| formula | symmetry | system | functional | remark | result |
|---|---|---|---|---|---|
| bixbyite In2O3 | Ia-3 | Ag on In's site, charge -1, spin 1/2, on the In site with 6 O at a mean 2.19 Å, about C2 symmetry, nucleus: O with 1 Ag at 2.12 Å and 3 In at 2.15 to 2.20 Å, 2.12 Å from the atom with the most spin, mean of 2 alike | r²SCAN on HSE06 geometries | the sign means little, as η is near 1 | electric quadrupole interaction constant eQV_zz/h of O-17 -1.91 MHz |
| amorphous Ga-Zn-O with Ga:Zn = 5:1 | - | O atom (bonded to 3 Ga; 3.92 Å from the defect) at interstitial H (charge +1; as a hydroxyl; nearest metals Ga at 2.4 Å, Ga at 2.4 Å, Ga at 2.8 Å, Ga at 3.0 Å and Ga at 3.1 Å) | r²SCAN | such values missed their lab check; a learned potential made the glass | ¹⁷O QCC (C_Q) 5.56 MHz; η (EFG) 0.32 |
| wurtzite AlN | - | Ca–Ti defect pair (Ca(Al)–Ti(Al)), Q = -1, S = 1/2, point group ~Cs | PBEsol on HSE06 geometries | - | spin population summed over all Al atoms 0.09 electrons; spin population summed over all Ca atoms 0.01 electrons; spin population summed over all N atoms 0.11 electrons; spin population summed over all Ti atoms 0.79 electrons |
| amorphous In-Zn-O with In:Zn = 1:1 | - | O atom (bonded to 3 In and 1 Zn; 2.63 Å from the defect) at an O vacancy holding two H (charge 0; as two H on metals; the missing O was bonded to 2 In and 2 Zn; nearest metals Zn at 2.0 Å, In at 2.1 Å, Zn at 2.5 Å, In at 2.7 Å and In at 3.4 Å) | HSE06 on r²SCAN geometries | such values missed their lab check; a learned potential made the glass; the structure isn't a minimum in HSE06 | ¹⁷O QCC (C_Q) -1.49 MHz |
| beta-Si3N4 | P63/m | C–H defect pair (C(N)–H(i)), N site surrounded by 3 Si atoms averaging 1.74 Å away, m_tot(q = -1) = 1 μB, m_tot(q = -2) = 0 μB, q = -2 not in its ground-state configuration | r²SCAN | one charge is never the lowest (negative U); the pair isn't bound at some charges; this method missed its lab check | E(-/2-) - E_VBM 4.77 eV; E_CBM - E(-/2-) 0.21 eV |
| Ir(111) surface with a 1/4 ML (2×2) oxygen overlayer in fcc hollow sites | - | Ti atom (in Br3Ti; bonded to 3 Br, and to 2 O of the surface) of reacted TiBr4 (split into Br3Ti (on Ir and O) and Br (on Ir)), coverage 0.98 × 10¹⁴ cm⁻² | RPBE ΔSCF on r²SCAN+rVV10 geometries | its lab check passed, but had no case like this; its calibration, in a metal, may not carry over; other products may be lower; less sure for a transition metal in a compound | binding energy of the Ti 2p3/2 photoemission line (zero at the Fermi level, calibrated using one measured line) 455.21 eV |
| α-GaN | - | Al–vacancy defect pair (Al(Ga)–V(Ga)), charge -3, C1 symmetry, local vibrational mode: the 2nd highest of 5 found about its light atoms, mostly of atoms other than the defect's Al | r²SCAN | may lie within the host's longitudinal optical band | fraction of the mode's kinetic energy on one N atom 1.79 Å from the defect Al atom 0.50; fractional contribution of a nearby nitrogen atom to the kinetic energy of the mode (greater of 2 such contributions) 0.19; squared amplitude of the normalized mass-weighted eigenvector on a nearby N atom (smaller value of 2 such atoms) 0.10; squared amplitude of the normalized mass-weighted eigenvector on a Ga atom close to the defect 0.02 |
| zinc-blende Si0.5Ge0.5 | - | Co substitutional on Si (Co(Si)), an ordered alloy, charge -1, spin 1, about Cs symmetry, nucleus: Ge with 3 Si at 2.39 to 2.41 Å and 1 Co at 2.41 Å, 2.41 Å from the atom with the most spin | r²SCAN on HSE06 geometries | rough, as it's sensitive to the k-mesh; the isotropic part lacks core polarization | isotropic ⁷³Ge hyperfine constant 12.1 MHz; ⁷³Ge dipolar hyperfine constant T (A∥ = a_iso + 2T) 3.71 MHz |
| T-phase (P4mm) PbTiO3 (001) layer between two grounded Fe (001) contacts | - | monodomain ferroelectric of 17 cation planes with PbO terminations, bcc iron epitaxially strained to it, atomically sharp interfaces | r²SCAN+rVV10 | the same calculation in HSE06 missed its lab check; carriers spilled into the film in r2SCAN+rVV10, so barriers and fields reflect a pinned band edge, not the interface; electrons in the film probably pin an interface's barrier | Schottky barrier for electrons ΦBn (P away from the contact) 0.59 eV; EC − EF at the interface that the polarisation points towards -0.04 eV; Φp (P pointing away from the interface) 1.42 eV; hole Schottky barrier height with polarization pointing toward the interface 2.05 eV |
| Ru | P63/mmc | Si-Cl pair (Si on Ru's site and Cl off-centre on a vacant Ru site), 96-site supercell | PBEsol on rescaled r²SCAN geometries | not checked against measurements; may include binding to the vacancy beside Cl; the interaction reaches far, so further shells and periodic images may matter; only an order of magnitude, with no vibrational entropy | base-10 logarithm of the mass-action constant for pair formation at 100 °C (dilute solution, concentrations per host atom) 4.9; base-10 logarithm of the mass-action constant for pair formation at 400 °C (dilute solution, concentrations per host atom) 3.0 |
| SiMe3Cl adsorbed on fluorinated monoclinic ZrO2(001), with 7.5 bridging F per nm² | - | coverage 0.93 per nm², reacted: split into SiC3H9 (on O) and Cl (on Zr), 1 Si-Cl bond opened | rev-vdW-DF2//r²SCAN+rVV10 | not checked against measurements; other products may be lower | reactive chemisorption energy, gas-phase reference (negative = exothermic) -1.03 eV |
| amorphous Ga-Zn-O with Ga:Zn = 1:1 | - | O atom (bonded to 1 Ga and 2 Zn; 1.73 Å from the defect) at interstitial H (charge -1; as a hydroxyl; nearest metals Zn at 2.2 Å, Zn at 2.3 Å, Ga at 2.4 Å, Ga at 2.5 Å and Zn at 2.6 Å) | r²SCAN | not checked against measurements; a learned potential made the glass; metals trap two of the electrons; includes a lasting rearrangement of the glass; without the cell's charged background, about 0.2 eV higher per unit of positive charge; with the core hole its sign may differ | initial-state ΔBE(O 1s) vs. the O mean in the defect-free film 0.13 eV; initial-state contribution to the O 1s binding energy shift, referenced to the same atom with no defect present 0.52 eV |